First-principles data

non-crystalline Ga-Zn oxide of metal composition Ga:Zn = 5:1, O vacancy (charge +1; the missing O was bonded to 2 Ga and 1 Zn; nearest metals Ga at 1.8 Å, Ga at 2.1 Å, Zn at 2.4 Å, Ga at 2.8 Å and Ga at 3.2 Å) by HSE06 on r²SCAN geometries (remark: not checked against measurements; a learned potential made the glass; this form is never the stable one in HSE06) => standard deviation of the whole ESR pattern from In, Ga and H hyperfine splittings 104.4 mT, standard deviation of the whole ESR pattern from In, Ga and H hyperfine splittings (without the nucleus that adds most) 11.2 mT, participation ratio of the spin (as a share of a cell of about 170 atoms) 0.034
N2/CoSi2(111) (Si-terminated) by detailed balance with unit sticking on r²SCAN+rVV10//rev-vdW-DF2 (remark: the same calculation in rev-vdW-DF2 missed its lab check on binding energies) => log10 of the desorption rate constant in s⁻¹ (200 °C) 12.3, log10 of the desorption rate constant in s⁻¹ (300 °C) 12.3, log10 of the desorption rate constant in s⁻¹ (400 °C) 12.3
monoclinic HfO2 (P2_1/c), Cu interstitial, net spin 1 μB at charge 0 and 0 μB at charge -1 by HISS (remark: one charge is never the lowest (negative U); such values missed their lab check) => relaxation energy (charge 0, from the geometry of charge -1) 1.07 eV, Huang Rhys factor (charge 0, from the geometry of charge -1) 29, effective phonon energy (charge 0, along the 0/-1 configuration coordinate) 30 meV, relaxation energy (charge -1, from the geometry of charge 0) 1.02 eV, Huang Rhys factor (charge -1, from the geometry of charge 0) 27, effective phonon energy (charge -1, along the 0/-1 configuration coordinate) 32 meV
aqueous reaction of HCl with Si(NH2)2F–NHSiH3 (a molecular model of silicon nitride) to cleave the Si–N linkage, 3 further explicit waters, etchant at 1 mol/L, its parts already together, associative path by r²SCAN-D4/SMD//B3LYP-D4 (remark: this method missed its lab check; the change with temperature is unreliable; probably overstates the barrier, as another protonated group would leave first; ωB97M-V's Si-N barriers are far below those from measured etch rates) => log10 of the Eyring rate per bond in s⁻¹ (80 °C, 1 mol/L of preassociated etchant) -4.1
In-Ga-Zn oxide (amorphous, 5:1:3 metal atomic ratio), In atom (with a share of the trapped electrons; neighbours O at 2.13, 2.23, 2.29, 2.31 and 2.50 Å; nearest metal In at 2.98 Å; 1.99 Å from the defect) at an O vacancy (charge 0; the missing O was bonded to 2 In, 1 Ga and 1 Zn; nearest metals In at 1.6 Å, In at 2.0 Å, Zn at 2.5 Å, Ga at 2.8 Å and Zn at 3.6 Å) by r²SCAN (remark: not checked against measurements; a learned potential made the glass; with the core hole its sign may differ) => initial-state In 1s binding-energy shift (relative to its element's mean in the defect-free film) 0.55 eV, initial-state In 1s binding-energy shift (relative to the same atom without the defect) 0.17 eV
melt-quenched amorphous InGaZnO4 (quench rate 270 K/ps), Ga atom (bonded to 4 O; 3.18 Å from the defect) at interstitial H (charge +1; as a hydroxyl; nearest metals Zn at 2.6 Å, Ga at 2.7 Å, In at 2.7 Å, Zn at 2.7 Å and Zn at 2.8 Å) by r²SCAN (remark: such values missed their lab check; a learned potential made the glass) => quadrupole coupling C_Q of ⁷¹Ga -6.6 MHz, field-gradient asymmetry η 0.69
beryllium- and oxygen-doped cubic rocksalt GaN (2.08% of cation sites and 2.08% of anion sites, respectively), stress-free, one quasi-random Ga47BeN47O cell by r²SCAN (remark: not checked against measurements) => lattice constant a 4.216 Å
Sn adatom on free-standing 1H-WSe2 monolayer with a WSe_3 vacancy cut from the upper face, one W removed with three of its Se neighbours by RPBE on r²SCAN+rVV10 geometries (remark: not checked against measurements; assumes that the spin changes freely; leaving the opening costs more) => barrier to pass through the sheet from where it lands (from above) 0.55 eV, barrier to pass through the sheet from where it lands (from below) 0.57 eV
gaseous SnH3Me, name: trihydrido(methyl)tin by ωB97X-D3(BJ) => Hirshfeld charge on the Sn atom 0.39 e, Hirshfeld charge on each lone H on the central Sn -0.09 e, Hirshfeld charge on the methyl ligand -0.11 e
reaction of the F⁻ anion with Ge(OH)3–OGeH3 (model compound for GeO2) that cleaves the Ge–O linkage in water, 3 further explicit waters, etchant at 1 mol/L, associative path by LC-ωPBE-D3(BJ)/SMD//B3LYP-D4 (remark: this method missed its lab check; the change with temperature is unreliable) => log10 of the Eyring rate per bond in s⁻¹ (80 °C, 1 mol/L of etchant) -0.8
O-vacancy defect near the interface between Si4O5N2 and Si(001), 1.5 Å into the amorphous Si4O5N2 from interface 1, at a site bonded to 2 Si by HSE06 (remark: one site in one model) => net spin moment (charge state 0) 0.00 μB, shortest distance across the vacancy, Si-Si (charge state 0) 2.43 Å
(110) surface of germanium with every outermost atom terminated by a single hydrogen atom, etch step (*Ge)(*GeH)GeF2 + HF(g) → (*Ge)GeF3 + *GeH2 (HF breaking the Ge-Ge chain bond; once the site has reacted with 1 HF), 1.36 nm² cell by HSE06-D3(BJ)//r²SCAN+rVV10 (remark: its k-points omit Γ, so the gap may be too wide) => calculated gap of the thin slab with its surface states (before the step) 2.41 eV, highest occupied level of the slab (before the step, relative to vacuum) -5.42 eV, lowest unoccupied level of the slab (before the step, relative to vacuum) -3.01 eV, calculated gap of the thin slab with its surface states (at the transition state) 1.77 eV, calculated gap of the thin slab with its surface states (with the products adsorbed) 2.10 eV